DFT results

Calculations on a surface O atom (bonded to 3 Al, and to Al of the adsorbate; 0.1 Å below the adsorbate-free surface's top heavy atom; one of 3 alike) beside intact adsorbed AlCl3 on bare α-Al2O3(0001) (coverage 0.73 per nm²) with r2SCAN ΔSCF on r2SCAN+rVV10 geometries (remark: its lab check passed, but had no case like this) yield an E_B(O 1s) (adsorbate-free surface E_vac = 0, calibrated to one experimental line) of 536.53 eV, an O 1s binding energy shift relative to the substrate peak of 1.19 eV, an O 1s initial-state shift vs. the substrate line of 0.95 eV and a final-state term of ΔE_B(O 1s) relative to the substrate peak of 0.24 eV.
Calculations on gaseous FeH(CO)2 (name: dicarbonylhydridoiron) with ωB97X-D3(BJ) (remark: a ground state's spin is unsure) yield a ZPE of 0.526 eV, a lowest harmonic vibrational frequency of 64 cm⁻¹ and a maximum harmonic vibrational wavenumber of 2200 cm⁻¹.
Calculations on solid Al(C12H22N3)(Me)2 (C12H22N3 has SMILES CN(C)Cc1ccc(CNC(C)(C)C)[n-]1) (molecular crystal, space group P21/c, 4 formula units per primitive cell) with rev-vdW-DF2 yield an average Al–N bond length of 2.042 Å, an average Al–C bond length of 1.989 Å, a shortest non-bonded C...H distance between molecules of 2.29 Å, an intermolecular d_min(H···H) of 2.08 Å, an intermolecular d_min(C···C) of 3.38 Å and a shortest non-bonded Al...C distance between molecules of 4.34 Å.
Calculations on the surface dissociation step HCO* + * → CO* + H* on Al/Ni-terminated NiAl(110) with RPBE//rev-vdW-DF2 yield a forward activation barrier from the adsorbed reactant of 0.73 eV.
Calculations on the gas-phase reaction Hf(CH3)2Cp2 + SiF(OH)(OSiH3)2 → Hf(OSiF(OSiH3)2)(CH3)2Cp + CpH (second reactant: a molecular model of a silanol beside a fluoride; surface modeled: silica) with PW6B95-D3(BJ)//ωB97X-D3(BJ) (remark: not checked against measurements) yield a heat of reaction ΔH at 298 K of -8.9 kJ mol⁻¹.
With a collision-limit estimate on r2SCAN-D4//PBE0-D3(BJ), we obtain for the gas-phase reaction Y(guan)3 → Y(guan)2 + guan (guan: N,N'-diisopropyl-2-dimethylamidoguanidinato) (remark: not checked against measurements; the functionals disagree widely) a maximum possible log10 k∞ at 200 °C, k∞ in s⁻¹ of -28.1, a maximum possible log10 k∞ at 300 °C, k∞ in s⁻¹ of -19.2 and a maximum possible log10 k∞ at 400 °C, k∞ in s⁻¹ of -12.9.
Calculations on the gas-phase reaction NI → N + I with a collision-limit estimate on PBE0-D3(BJ) (remark: not checked against measurements) yield a maximum possible log10 k∞ at 200 °C, k∞ in s⁻¹ of -4.9, a maximum possible log10 k∞ at 300 °C, k∞ in s⁻¹ of -1.5 and a maximum possible log10 k∞ at 400 °C, k∞ in s⁻¹ of 0.9.
With HSE06-D3(BJ) on r2SCAN+rVV10 geometries, we obtain for a 5-layer stack of BN in Ab Ca Ab Bc Cb stacking (sites lettered from the bottom, anions in capitals) (remark: not checked against measurements) an electrostatic potential offset between vacuum plateaus (top minus bottom) of 122.1 mV and a 2D sheet polarization normal to the plane (positive toward the top) of 1.081 pC/m.
Calculations on originally unterminated anatase TiO₂(101) in which 3.4 oxygen atoms per nm² have each been exchanged for 2 fluorine (1.16 nm² cell) with r2SCAN+rVV10 yield a ΔE_vac vs. the unmodified surface (referenced to the potential deep in the slab) of 1.35 eV.
Calculations on the gas-phase dissociative electron attachment e⁻ + InMe(SiH3) → In(SiH3) + CH3⁻ with CCSD(T)//ωB97X-D3(BJ) (remark: not checked against measurements) yield a 0 K thermochemical threshold energy of 1.14 eV.
Calculations on the reaction SiH4* → SiH3* + H* on Ru(0001) precovered with 2.5 acac per nm² (1.59 nm² cell, acac: acetylacetonate) with harmonic transition-state theory on RPBE//rev-vdW-DF2 (remark: may be too fast, as any rise to the separated fragments isn't counted) yield a log10(k_rev/s⁻¹) at 300 °C, per site at unit coverages of 10.2.
With LDA on r2SCAN+rVV10 geometries, we obtain for an isolated slab with 2 metal-atom layers built from bulk P21/c ZrO₂ in the (111) orientation (in-plane lattice relaxed, with areas as cut, bare) (remark: not checked against measurements; the film left that phase as it relaxed, and what it became depends on the search) a surface excess energy per unit area relative to the parent crystal, averaged over both sides of 0.918 J/m^2, an energy measured from that of the bulk P21/c monoclinic structure of 708.1 meV per cation and an abs. face-to-face vacuum-level offset of 0.00 eV.